Calculated properties

Formula & Case & Theory & Remark & Result \\
\hline
initially bare monoclinic HfO2(-111), after adding 10.7 HCl per nm² & one impact of a neutral 25 eV Ar atom, incident along the normal, on a line that passes 1.65 Å from Cl 1.4 Å below the top and 0.67 Å from H 4.0 Å below the top, slab at 0 K, depths below the host's highest atom, negative above it & r2SCAN molecular dynamics & the total energy wasn't well conserved; one trajectory, not a mean & kinetic energy of the substrate at t = 1.2 fs 0.00 eV; kinetic energy of the substrate at t = 7.1 fs 0.00 eV; kinetic energy of the substrate at t = 13 fs 0.00 eV; kinetic energy of the substrate at t = 18.9 fs 0.01 eV; kinetic energy of the substrate at t = 24.9 fs 0.07 eV; kinetic energy of the substrate at t = 30.9 fs 0.13 eV \\
α-quartz SiO2(0001) with 9.7 geminal silanols per nm² after 6.3 OH per nm² were exchanged for F & one impact of a neutral 50 eV Ar atom, incident along the normal, aimed at a point 0.1 Å from the highest Si atom, on a line that passes 1.10 Å from F 0.1 Å above the top and 1.50 Å from O 0.4 Å below the top, slab at 0 K, depths below the host's highest atom, negative above it & r2SCAN molecular dynamics & one trajectory, not a mean & kinetic energy of the substrate at t = 206.9 fs 13.03 eV; kinetic energy of the substrate at t = 288.5 fs 11.43 eV \\
TiN(100) surface without adsorbates & one impact of a neutral 25 eV Cl atom, 0° incidence (along the surface normal), flight line 1.08 Å from N at the top and 1.12 Å from Ti 0.2 Å beneath the top, slab temperature 0 K, depth = distance below the highest host atom, negative if above & r2SCAN molecular dynamics & the total energy wasn't well conserved; one trajectory, not a mean & kinetic energy of the substrate at t = 0.7 fs 0.00 eV; kinetic energy of the substrate at t = 5.8 fs 0.05 eV; kinetic energy of the substrate at t = 10.9 fs 0.23 eV; kinetic energy of the substrate at t = 16.3 fs 0.88 eV; kinetic energy of the substrate at t = 21 fs 3.27 eV; kinetic energy of the substrate at t = 24.9 fs 8.50 eV \\
bare silicon (100) with p(2×2) dimer buckling & one impact of a neutral 25 eV C atom, normally incident on a substrate at 0 K, aimed 0.1 Å off the outermost silicon atom, along a line 0.10 Å from top-layer silicon and 1.82 Å from silicon 1.4 Å beneath the top, depths from the outermost substrate atom, negative on the vacuum side & r2SCAN molecular dynamics & one trajectory, not a mean & kinetic energy of the substrate at t = 22.1 fs 19.20 eV; kinetic energy of the substrate at t = 29.5 fs 18.82 eV; kinetic energy of the substrate at t = 70.1 fs 10.25 eV; kinetic energy of the substrate at t = 488.4 fs 3.89 eV \\
uncovered W(110) substrate & one impact of a neutral 25 eV Ne atom, normally incident on a substrate at 0 K, aimed 0.1 Å off the outermost tungsten atom, along a line 0.10 Å from top-layer tungsten and 1.48 Å from tungsten 2.1 Å beneath the top, depths from the outermost substrate atom, negative on the vacuum side & r2SCAN molecular dynamics & one trajectory, not a mean & kinetic energy of the substrate at t = 27.3 fs 7.40 eV; kinetic energy of the substrate at t = 32.4 fs 6.79 eV; kinetic energy of the substrate at t = 37.4 fs 5.84 eV; kinetic energy of the substrate at t = 81.2 fs 3.43 eV; kinetic energy of the substrate at t = 123.2 fs 2.68 eV \\
free sheet of graphene & one impact of a neutral 25 eV Cl atom, incident along the normal, on a line that passes 1.10 Å from C at the top and 1.11 Å from C at the top, slab at 0 K, depths below the host's highest atom, negative above it & r2SCAN molecular dynamics & one trajectory, not a mean & kinetic energy of the substrate at t = 52.9 fs 9.82 eV; kinetic energy of the substrate at t = 73 fs 12.97 eV; kinetic energy of the substrate at t = 90 fs 11.53 eV; kinetic energy of the substrate at t = 131.9 fs 13.04 eV \\
MgO(100) surface without adsorbates & one impact of a neutral 15 eV Ar atom, incident along the normal, aimed at a point 0.1 Å from the highest Mg atom, on a line that passes 0.10 Å from Mg at the top and 0.09 Å from O 2.1 Å below the top, slab at 0 K, depths below the host's highest atom, negative above it & r2SCAN molecular dynamics & the total energy wasn't well conserved; one trajectory, not a mean & kinetic energy of the substrate at t = 97 fs 5.94 eV; kinetic energy of the substrate at t = 115 fs 6.04 eV; kinetic energy of the substrate at t = 130 fs 5.63 eV; kinetic energy of the substrate at t = 145 fs 5.95 eV; kinetic energy of the substrate at t = 187 fs 3.93 eV \\
monolayer WSe2 & one impact of a neutral 25 eV H atom, θin = 0°, aimed 0.1 Å from the uppermost W atom along a line 1.84 Å and 1.87 Å from top Se atoms, surface at 0 K, depth below the host's top atom, negative if above & r2SCAN molecular dynamics & one trajectory, not a mean & kinetic energy of the substrate at t = 5.4 fs 0.12 eV; kinetic energy of the substrate at t = 6.5 fs 0.50 eV; kinetic energy of the substrate at t = 7.4 fs 0.54 eV; kinetic energy of the substrate at t = 8.3 fs 0.55 eV; kinetic energy of the substrate at t = 10.2 fs 0.54 eV; kinetic energy of the substrate at t = 11.1 fs 0.53 eV \\
freestanding monolayer h-BN & one impact of a neutral 50 eV Ar atom, incident at 75° from the normal, on a line that passes 1.94 Å from N at the top and 1.56 Å from B at the top, slab at 0 K, depths below the host's highest atom, negative above it & r2SCAN molecular dynamics & one trajectory, not a mean & kinetic energy of the substrate at t = 0.8 fs 0.00 eV; kinetic energy of the substrate at t = 5 fs 0.00 eV; kinetic energy of the substrate at t = 9.2 fs 0.00 eV; kinetic energy of the substrate at t = 13.4 fs 0.00 eV; kinetic energy of the substrate at t = 17.6 fs 0.00 eV; kinetic energy of the substrate at t = 21.8 fs 0.01 eV \\
GaN(0001) at an Cl coverage of 3/4 relative to the outermost Ga atoms & one impact of a neutral 15 eV Ar atom, target at 0 K, bombarded at normal incidence, line of incidence 1.42 Å from Cl (1.8 Å above the surface) and 0.16 Å from Ga (0.1 Å deep), depth zero at the highest host atom, negative on the vacuum side & r2SCAN molecular dynamics & one trajectory, not a mean & kinetic energy of the substrate at t = 1.3 fs 0.00 eV; kinetic energy of the substrate at t = 8.9 fs 0.00 eV; kinetic energy of the substrate at t = 16.6 fs 0.01 eV; kinetic energy of the substrate at t = 24.7 fs 0.39 eV; kinetic energy of the substrate at t = 30.3 fs 1.60 eV; kinetic energy of the substrate at t = 34.4 fs 3.00 eV \\
Mo(110), with half a layer of O in threefold hollows (2×1) & one impact of a neutral 25 eV Ar atom, incident along the normal, aimed at a point 0.1 Å from the middle of the widest gap between the top atoms, on a line that passes 1.57 Å from Mo 0.1 Å below the top and 1.60 Å from Mo 0.1 Å below the top, slab at 0 K, depths below the host's highest atom, negative above it & r2SCAN molecular dynamics & one trajectory, not a mean & kinetic energy of the substrate at t = 35.7 fs 3.69 eV; kinetic energy of the substrate at t = 68 fs 9.89 eV; kinetic energy of the substrate at t = 119 fs 5.08 eV; kinetic energy of the substrate at t = 137 fs 4.93 eV; kinetic energy of the substrate at t = 155 fs 6.44 eV; kinetic energy of the substrate at t = 191 fs 11.39 eV \\